First-principles data

rev-vdW-DF2//r2SCAN+rVV10 gives a rearranged form of amorphous Al2O3 with F, after replacing 5.4 O per nm² by 2 F each (1.11 nm² cell) (remark: a rebuilt layer, which a real surface needn't reach; one patch of a glass that a learned potential made) a shift of the vacuum level from the unmodified surface, relative to the potential deep in the slab of -0.60 eV. HSE06//r2SCAN+rVV10 predicts that TiO2-terminated tetragonal SrTiO3(001), initially clean, with 0.8 HCl nm⁻² adsorbed (1.21 nm^2 surface supercell) has a shift of the vacuum level from the unmodified surface, relative to the potential deep in the slab of 0.62 eV. rev-vdW-DF2//r2SCAN+rVV10 gives a restructured bare (001) surface of monoclinic ZrO2 following uptake of 0.9 HBr per nm² (1.07 nm^2 surface supercell) a shift of the vacuum level from the unmodified surface, relative to the potential deep in the slab of -0.24 eV. rev-vdW-DF2//r2SCAN+rVV10 gives a rearranged, otherwise clean β-Si3N4(0001) slab with HF adsorbed at an areal density of 6.0 nm⁻² (1.50 nm^2 surface supercell) (remark: a rebuilt layer, which a real surface needn't reach) a shift of the vacuum level from the unmodified surface, relative to the potential deep in the slab of -0.34 eV. r2SCAN+rVV10 predicts that (2×1)-reconstructed Ge(100) with one Cl on every dimer atom after Cl→F exchange of 0.8 per nm² (1.28 nm^2 surface supercell) (remark: this method missed its lab check on level shifts) has a shift of the vacuum level from the unmodified surface, relative to the potential deep in the slab of 0.07 eV. HSE06//r2SCAN+rVV10 predicts that α-quartz SiO2(10-10) with 7.6 vicinal silanols per nm², after replacing 5.3 OH per nm² by Cl (1.31 nm^2 surface supercell) has a shift of the vacuum level from the unmodified surface, relative to the potential deep in the slab of 0.16 eV. HSE06//r2SCAN+rVV10 predicts that diamond(100)-(2×1), with one H on each dimer atom, after replacing 4.0 H per nm² by F (1.01 nm² cell) (remark: r2SCAN+rVV10 missed its lab check on level shifts) has a shift of the vacuum level from the unmodified surface, relative to the potential deep in the slab of 1.28 eV. RPBE//r2SCAN+rVV10 gives GaN(0001), with three F for every four top Ga atoms, after replacing 3.8 N per nm² by 3 F each (1.05 nm^2 surface supercell) (remark: a rebuilt layer, which a real surface needn't reach; the polar slab has an unscreened field) a shift of the vacuum level from the unmodified surface, relative to the potential deep in the slab of -0.02 eV. HSE06//r2SCAN+rVV10 gives Cl/Si(111), coverage 1.3 Cl nm⁻², adsorbed on the clean 2×2 adatom/rest-atom reconstruction (1.53 nm^2 surface supercell) (remark: r2SCAN+rVV10 missed its lab check on level shifts) a shift of the vacuum level from the unmodified surface, relative to the potential deep in the slab of 0.21 eV. r2SCAN+rVV10 predicts that the initially bare (100) surface of MgO after O→S exchange of 5.7 per nm² (1.41 nm^2 surface supercell) (remark: a rebuilt layer, which a real surface needn't reach) has a shift of the vacuum level from the unmodified surface, relative to the potential deep in the slab of 2.08 eV. r2SCAN+rVV10 predicts that the clean GaAs(110) surface after uptake of 17.7 H atoms/nm² (1.35 nm^2 surface supercell) (remark: a rebuilt layer, which a real surface needn't reach; this method missed its lab check on level shifts) has a shift of the vacuum level from the unmodified surface, relative to the potential deep in the slab of -0.74 eV. HSE06//r2SCAN+rVV10 gives AlN(10-10) terminated by one OH per top Al and one H per top N, loaded with 8.6 HCl/nm² (0.93 nm^2 surface supercell) (remark: a rebuilt layer, which a real surface needn't reach; the starting surface has a lower form) a shift of the vacuum level from the unmodified surface, relative to the potential deep in the slab of 0.66 eV. HSE06//r2SCAN+rVV10 gives hexagonal La2O3(0001), originally bare, with an adsorbed HCl density of 3.3 nm⁻² (1.20 nm^2 surface supercell) (remark: a rebuilt layer, which a real surface needn't reach) a shift of the vacuum level from the unmodified surface, relative to the potential deep in the slab of 0.75 eV. HSE06//r2SCAN+rVV10 predicts that pristine rutile SnO2(110) after substitution of 2 F for each of 3.1 O/nm² (1.29 nm^2 surface supercell) (remark: sensitive to the slab's thickness) has a shift of the vacuum level from the unmodified surface, relative to the potential deep in the slab of 1.15 eV. rev-vdW-DF2//r2SCAN+rVV10 predicts that initially bare 4H-SiC(11-20), after adsorbing 3.7 HBr per nm² (1.07 nm² cell) (remark: r2SCAN+rVV10 missed its lab check on level shifts) has a shift of the vacuum level from the unmodified surface, relative to the potential deep in the slab of 0.22 eV. RPBE//r2SCAN+rVV10 gives initially bare a-InGaZnO4 with 6.0 HBr adsorbed per nm² (1.16 nm^2 surface supercell) (remark: a rebuilt layer, which a real surface needn't reach; one patch of a glass that a learned potential made) a shift of the vacuum level from the unmodified surface, relative to the potential deep in the slab of 0.27 eV.